{"compound": "orthorhombic zinc germanium nitride", "method": "PBEsol", "relative energy E_rel (reference: Ima2 structure) [meV atom⁻¹]": -463.4}
{"compound": "stishovite (silica)", "space_group": "P4_2/mnm, no. 136", "method": "PBEsol", "remark": "doubtful", "relative energy E_rel (reference: Ima2 structure) [meV atom⁻¹]": 56.30}